Simulation summary

SrPt5 (P6/mmm) by DFT (PBE) → ΔH$_f$ -0.54 eV per atom
CaEuN2 (C2/m) by r2SCAN meta-GGA → ΔH$_f$ -0.96 eV per atom
orthorhombic LiB$_3$O$_5$ (#36) by r2SCAN meta-GGA → ρ$_{calc}$ 3.01 g/cc, energy relative to competing phases 111 meV atom⁻¹, cohesive energy 6.29 eV per atom [lab value: LiB3O5 (orthorhombic, Pna21): density = 2.475 g/cm³ (single crystal)]
K2Zn2Te3 (Amm2) by HSE06 hybrid DFT → computed minimum vertical gap between the valence and conduction bands 2.56 eV
Cd2SeS (Pmc21) by r2SCAN meta-GGA → ρ$_{calc}$ 5.15 g/cc, energy relative to competing phases 4 meV atom⁻¹, cohesive energy 2.69 eV per atom
triclinic Fe$_9$Li$_7$O$_{16}$ (#2) by r²SCAN+U → conduction band edge spin splitting 2.86 eV
tetragonal NiLi$_3$O$_2$F$_2$ (#139) by r²SCAN+U → ρ$_{calc}$ 3.80 g/cc, energy relative to competing phases 147 meV atom⁻¹, total density of states (TDOS) at E$_F$ 0.09 per eV per atom
monoclinic WMnSr$_2$O$_6$ (#14) by r2SCAN meta-GGA → magnetic moment per atom 0.00 μ_B/atom